Calculated properties

Ge₇C (P4̄3m, cubic) by PBE -> lattice constant a 5.486 Å
GeSi₂N₄ (Pm, monoclinic) by HSE06@PBE -> calculated widest gap near the Fermi level 4.989 eV, calculated gap between filled and empty levels 4.989 eV
Al₈Sb₃As₃Bi₂ (Fmm2, orthorhombic) by PW91 (remark: doubtful: it includes the strain energy of another functional's geometry) -> formation energy -0.2 eV/atom
Fe2Pt3Ni (P2/m), (001) surface, 19.8 Å film by EAM (force field) -> surface energy 2.4 J/m2